First-principles data

Calculations on MgAu₉ [No. 164] (pair: Au Mg) with a learned potential yield a cost of the cheapest exchange of two atoms by a learned potential, in cells that it relaxed and DFT didn't of -0.16 eV and a height of the lowest other order in the smallest cells, or in any if it lies clearly below the crystal, by a learned potential, in cells that it relaxed and DFT didn't of -1 meV per atom.

Calculations on Hf₅Ge₃Si [No. 193] (pair: Ge Si) with a learned potential yield a cost of the cheapest exchange of two atoms by a learned potential, in cells that it relaxed and DFT didn't of 0.14 eV and a height of the lowest other order in the smallest cells, or in any if it lies clearly below the crystal, by a learned potential, in cells that it relaxed and DFT didn't of 8 meV per atom.